Computed values

With SCAN, we obtain for In2Si4O11 (No. 2) (remark: doubtful) a hole effective mass mh* harmonically averaged over directions of 6.580 m_e.

With mBJ, we obtain for ScAgSe2 (No. 164) a hole effective mass mh* harmonically averaged over directions of 0.359 m_e.

Calculations on C10H4P2S2 (No. 14) with r2SCAN+D3(BJ) yield a hole effective mass mh* harmonically averaged over directions of 1.449 m_e.

With rev-vdW-DF2, we obtain for HgI (I4/mmm) (at 2 GPa) a hole effective mass mh* harmonically averaged over directions of 0.367 m_e.

Calculations on Sr3In2O5Se (No. 123) with DFT (LDA) (remark: doubtful) yield a hole effective mass mh* harmonically averaged over directions of 0.732 m_e.

Calculations on CsTaBr6 (No. 148) with DFT-r2SCAN yield a hole effective mass mh* harmonically averaged over directions of 1.957 m_e.

With rSCAN, we obtain for zinc-blende SiGe (F-43m) (+2% uniaxial strain along [001], other dimensions held) a hole effective mass mh* harmonically averaged over directions of 0.151 m_e, an E_strained − E_unstrained of 3.911 meV/atom and a uniaxial stress (tension positive) of 2.928 GPa.

Calculations on C12H10I2CdN2O4 (No. 2) with rVV10 yield a hole effective mass mh* harmonically averaged over directions of 0.740 m_e, a Hill shear modulus of 5.61 GPa, a VRH Young's modulus of 14.78 GPa and a Voigt-Reuss-Hill Poisson ratio ν_VRH of 0.317.

Calculations on C7H8S (No. 4) (at a pressure of 2 GPa) with r2SCAN+D3(BJ) yield a hole effective mass mh* harmonically averaged over directions of 6.897 m_e.

With DFT (LDA), we obtain for MgAg2SiTe4 (No. 121) (-1.5% uniaxial deformation along [110]) a hole effective mass mh* harmonically averaged over directions of 0.204 m_e.

With DFT-r2SCAN, we obtain for delafossite InAgO2 (No. 166) (+2.25% [1-100]/[11-20] shear strain) (remark: doubtful) a hole effective mass mh* harmonically averaged over directions of 0.931 m_e.

With DFT-r2SCAN, we obtain for MgCdHg2Te4 (P3m1) (remark: doubtful: the gap is so narrow that the bands may be inverted) a hole effective mass mh* harmonically averaged over directions of 0.093 m_e.